Task: estimate the r2SCAN result for ScMn (P4/mmm).
Answer: formation energy -0.05 eV/atom

Task: estimate the r2SCAN+U result for CaFeVO5 (C2/c).
Answer: volume 12.3 Å³/atom

Q: What does r2SCAN give for ZrSnGe (Immm)?
A: The volume is 22.6 Å³/atom.

Task: estimate the r2SCAN result for Co2TiGa (I4/mmm).
Answer: bulk modulus 176 GPa

Task: estimate the r2SCAN result for ScFeGa3(210) (Pm-3m).
Answer: surface energy 1.43 J/m2

Task: estimate the r2SCAN result for Mg3SbN (R-3m).
Answer: shear modulus 47 GPa and Young's modulus 117 GPa

Task: estimate the r2SCAN+rVV10 result for Bi4O5S (C2/c).
Answer: volume 18.2 Å³/atom

Q: What does r2SCAN give for MoNi2Cu (P4/mmm)?
A: The formation energy is 0.03 eV/atom.

Task: estimate the r2SCAN+rVV10 result for ZnAl2TaS6 (I41md).
Answer: formation energy -1.13 eV/atom

Q: What does r2SCAN+U give for Cu2FeAlO5 (Cmcm)?
A: The formation energy is -1.51 eV/atom.

Q: What does r2SCAN give for Pd7Ge (Fm-3m)?
A: The calculated band gap is 0.00 eV.

Q: What does r2SCAN+rVV10 give for Ru2O2(SO4) (Pnma)?
A: The density is 5.42 g/cm³, the energy above competing phases is 239 meV/atom and the cohesive energy is 4.72 eV/atom.